Computed values

* Si(100)-(2×1):H with one H per dimer atom, reaction BuPO3H2 → O2P(OH)Bu* + H* (by O-H scission, opening one of the surface's Si-Si bonds; BuPO3H2 = butylphosphonic acid), 1.18 nm² surface unit cell: optB88-vdW//r2SCAN+rVV10 (remark: r2SCAN+rVV10 missed its lab check on barriers; a lower path may exist) activation barrier (from the adsorbed state) 1.10 eV, transition-state energy (relative to the separated reactants) 0.27 eV